First-principles data

- amorphous InGaZnO₄ with a low mass density of 5.53 g cm⁻³, O atom (bonded to 2 Ga and 1 Zn; 3.23 Å from the defect) at an O vacancy (charge 0; the missing O was bonded to 1 In, 1 Ga and 2 Zn; nearest metals Ga at 1.6 Å, Zn at 1.8 Å, In at 2.2 Å, Zn at 2.6 Å and Ga at 3.5 Å): r2SCAN meta-GGA (remark: not checked against measurements; a learned potential made the glass; with the core hole its sign may differ) initial-state O 1s binding-energy shift (relative to its element's mean in the defect-free film) 0.00 eV, initial-state O 1s binding-energy shift (relative to the same atom without the defect) -0.12 eV